Cl substituting for Co at the Σ5 (310)[001] symmetric tilt grain boundary in fluorite CoSi2 (substituting for Co 0.2 Å from the boundary plane, one solute atom per 0.89 nm²) was studied in r2SCAN (remark: not checked against measurements), where its segregation energy from a substitutional site in bulk CoSi2 (negative if bound) equals -0.39 eV.
Within RPBE, substitutional As on the Si site at the CoSi2(111)/3C-SiC(111) coincidence interface (both sides Si-terminated) (one solute atom per 1.10 nm², matched at 9:13 surface cells, rotated by 13.9°, SiC strained by 1.5% and 1.5%) (remark: not checked against measurements; an idealized interface, with no sites tried inside the SiC) is found to have a segregation energy from a substitutional site in bulk CoSi2 (negative if bound) (most stable site) of -0.65 eV.
As replacing Si at the coincidence-lattice interface between Si-terminated CoSi2(111) and β-Si3N4(0001) (one solute atom per 0.49 nm², matched at 4:1 surface cells, rotated by 0°, Si3N4 strained by -1.2% and -1.2%) was studied in r2SCAN (remark: not checked against measurements; an idealized interface, with no sites tried inside the Si3N4), where its segregation energy from a substitutional site in bulk CoSi2 (negative if bound) (most stable site) equals -0.11 eV.
Within r²SCAN+rVV10, B substituting for Si at the coincidence interface of Si-terminated CoSi2(111) with two sheets of graphene (substituting on the most compressed Si site, one solute atom per 1.10 nm², matched at 3:7 surface cells, rotated by 10.9°, graphene strained by 0.1% and 0.1%) (remark: not checked against measurements; an idealized interface, with no sites tried inside the graphene) is found to have a segregation energy from a substitutional site in bulk CoSi2 (negative if bound) of -0.45 eV.
Within r2SCAN, B incorporated on the Si sublattice where Si-terminated CoSi2(111) meets Ru(0001) in a coincidence lattice (one solute atom per 0.86 nm², matched at 7:13 surface cells, rotated by 5.2°, Ru strained by 2% and 2%) (remark: not checked against measurements; an idealized interface, with no sites tried inside the Ru) is found to have a segregation energy from a substitutional site in bulk CoSi2 (negative if bound) (most stable site) of -1.11 eV.
Within r2SCAN, Co_Si at the CoSi2(111) (Si-terminated)/TaN(0001) (WC-type, N-terminated) coincidence interface (substituting for Si 2.1 Å from the interface plane, one antisite atom per 0.86 nm², matched at 7:12 surface cells, rotated by 10.9°, TaN strained by -2.2% and -2.2%) (remark: not checked against measurements; an idealized interface, with no sites tried inside the TaN; a lower structure may exist; the clean interface may be only metastable) is found to have a segregation energy from a substitutional site in bulk CoSi2 (negative if bound) of -0.38 eV.
Within r2SCAN, Cl substituting for Co at the coincidence interface of Si-terminated CoSi2(111) with bcc Ta(110) (substituting on the most compressed Co site, one solute atom per 1.22 nm², matched at 5:8 surface cells, rotated by 24.7°, Ta strained by 0.5% and -1.5%) (remark: not checked against measurements; an idealized interface, with no sites tried inside the Ta) is found to have a segregation energy from a substitutional site in bulk CoSi2 (negative if bound) of 1.83 eV.